Within r2SCAN+rVV10, a surface Ti atom (bonded to 5 N, and to O of the adsorbate; 0.2 Å above the adsorbate-free surface's top heavy atom) beside intact adsorbed OH on TiN(100) (clean surface) (adsorbed at an areal density of 0.86/nm²) is found to have a shortest Ti–N bond length of 2.13 angstrom, a longest Ti–N bond length of 2.31 angstrom and a surface–adsorbate Ti–O bond length of 1.86 angstrom. the reaction Cu(acac)2* → Cu(acac)* + acac* on Al-terminated θ-CuAl2(001) precovered with 1.6 CH3CH(CH2)CH3 per nm² (1.83 nm² cell, acac: acetylacetonate) was studied in harmonic transition-state theory on rev-vdW-DF2 (remark: this method missed its lab check on clean surfaces' barriers; a bond is so stretched that an adsorbate may be little more than its pieces; the layer rearranges into a lower form than its reference; a pose with a barely broken bond is lower; an adsorbed state may be short-lived; it may split as it lands; the surface itself rearranges; counts from the reactant's rearranged layer; no saddle, as the path falls straight to the products; may be too fast, as any rise to the separated fragments isn't counted), where its log10 of the forward rate constant in s⁻¹ at 200 °C equals 12.9, its log10 of the forward rate constant in s⁻¹ at 300 °C equals 12.9 and its log10 of the forward rate constant in s⁻¹ at 400 °C equals 12.8.